| Compound | Symmetry | Case | Theory | Remark | Result | experimental value |
|---|---|---|---|---|---|---|
| rock-salt sodium chloride | - | - | PBE | - | ΔE$_{f}$ -1.85 eV per atom | formation enthalpy = -411 kJ/mol (298 K, bomb calorimetry) |
| intermetallic TiTaNb$_{2}$Co$_{4}$ | Amm2, no. 38 | under uniaxial strain of +1.6% in the [001] direction | PET-MAD-S 1.6 (machine-learned potential) | - | volume per atom 13.7 Å^3/atom | - |
| copper gallium oxide (Cu$_{4}$Ga$_{2}$O$_{7}$) | P6$_{3}$/mmc, no. 194 | - | PBEsol | - | a-axis length 3.146 Å; lattice constant c 32.99 Å; density 5.940 g/cm³; ⟨d$_{NN}$⟩ 1.927 Å | - |
| intermetallic AgTaNbMo$_{3}$ | Cmm2, no. 35 | - | PBEsol | - | volume per atom 16.3 Å^3/atom | - |
| ordered AlP$_{0.25}$As$_{0.75}$ | Pmm2, no. 25 | (001)-plane biaxial strain: -0.8% | PBEsol | - | a-axis length 3.953 Å; unit-cell parameter b 7.907 Å; lattice constant c 5.668 Å; density 3.409 g/cm³; ⟨d$_{NN}$⟩ 2.413 Å; distance from phosphorus to the closest atom in its first coordination shell 2.377 Å | - |
| titanium tantalum carbide (TiTaC$_{2}$) | R-3m, no. 166 | under uniaxial strain of +0.8% in the [1-100] direction | PBEsol | - | average transverse strain -0.181 % | - |
| scandium yttrium indium oxide (Sc$_{2}$YInO$_{6}$) | R3, no. 146 | - | PBEsol | doubtful | directional harmonic mean hole mass ⟨1/m$_{h}$*⟩⁻¹ 2.895 mₑ | - |
| ScInN2 | R-3m | +2% biaxial strain in the (0001) plane, other dimensions held | r2SCANh | - | calculated electronic band gap 2.80 eV | - |
| ordered Hf$_{0.5}$Zr$_{0.5}$SnSe$_{4}$ | C2, no. 5 | (010)-plane biaxial strain: -1% | PBEsol | - | elastic strain energy 0.323 meV atom⁻¹; mean biaxial stress (tension positive) -0.113 GPa | - |
| cesium telluride (Cs$_{2}$Te$_{3}$) | Cmc2$_{1}$, no. 36 | - | PBEsol | - | transverse sound velocity v$_{t}$ of the polycrystalline aggregate 1.318 km s⁻¹; Debye temperature Θ$_{D}$ from the average sound velocity 124.8 K | - |
| intermetallic Pt$_{2}$Al$_{3}$ | P-3m1, no. 164 | (0001)-plane biaxial strain: -0.8% | PBE | - | density of electronic states g(E) within roughly 0.2 eV on either side of the Fermi level 0.170 states/eV per atom | - |
| Sn (tin) | R-3, no. 148 | - | revPBE | - | density of electronic states g(E) within roughly 0.2 eV on either side of the Fermi level 0.218 states/eV per atom | - |
| silver indium silicide (Ag$_{6}$InSi) | P4/mmm, no. 123 | (001)-plane biaxial strain: +1.5% | PET-OMat-S (machine-learned potential) | - | elastic strain energy 0.782 meV atom⁻¹; mean biaxial stress (tension positive) 0.270 GPa | - |
| ordered BaZr$_{0.5}$Ti$_{0.5}$O$_{3}$ | P4/mmm, no. 123 | under uniaxial strain of +0.8% in the [001] direction | rigid-ion Morse (force field) | - | elastic strain energy 0.671 meV atom⁻¹; stress along the uniaxial loading direction (positive for tension) 1.917 GPa | - |
| intermetallic LaScIn$_{6}$ | P4/mmm, no. 123 | (001)-plane biaxial strain: +1.2% | PBEsol | - | calculated electronic band gap 0.00 eV | - |
| SrC$_{2}$N$_{2}$Te$_{2}$ | C2/c, no. 15 | - | PBE | doubtful: it includes the strain energy of another functional's geometry | ΔE$_{f}$ -0.14 eV per atom | - |